r²SCAN+rVV10 predicts that the reaction F* + Hf(MeCp)2Me(OMe) → Me* + Hf(MeCp)2F(OMe) (Hf(MeCp)2Me(OMe) = methoxo(methyl)bis(methylcyclopentadienyl)hafnium) on fluorine-functionalized amorphous HfO2 at a coverage of 6.7 F/nm² (1.19 nm² surface unit cell) (remark: one patch of a glass that a learned potential made; the slab has a lower form) has a C-Hf distance of the bond formed in the reaction, in the product geometry of 2.19 Å.